Calculated properties

## CsAgBr<sub>2</sub>(001) surface (space group P4/nmm), t<sub>film</sub> = 10.1 Å
DFT-r2SCAN results
electron affinity χ: 2.79 eV

## CsLiCdO<sub>2</sub> (space group C2/m)
DFT-HSE06 results
lattice parameter a: 11.53 Å
unit cell dimension b: 3.678 Å
lattice parameter c: 8.429 Å
crystallographic density D<sub>x</sub>: 5.392 g/cm³
average nearest-neighbour interatomic distance: 2.256 Å
∠(a, c) of the conventional cell: 101.6 degrees

## ZrCo<sub>4</sub>P<sub>2</sub>(001) surface (space group P4<sub>2</sub>/mnm), t<sub>film</sub> = 3.5 Å
DFT-PBEsol results
magnetization M: 0.55 μB/atom

## La<sub>5</sub>Ga<sub>2</sub>(001) surface (space group C2/c), t<sub>film</sub> = 4.3 Å
mBEEF results
WF: 2.87 eV

## Al (aluminium) (space group Fm-3m), (001) surface plane, t<sub>film</sub> = 12.0 Å
DFT-r2SCAN results
WF: 4.32 eV
measured: work function 4.41 eV (fcc, (001) face)

## FrSnAs (space group P6<sub>3</sub>mc)
DFT-r2SCAN results
harmonic mean of the directional hole effective masses: 0.239 m_e

## Mn2CoPd8 (space group C2/m)
DFT-r2SCAN results
remark: doubtful: it includes the strain energy of another functional's geometry
ΔE<sub>f</sub>: -0.25 eV/atom

## Pd<sub>3</sub>PtZnCd (space group I4/mmm)
PET-OMat-S (machine-learned potential) results
atomic volume: 15.8 Å^3/atom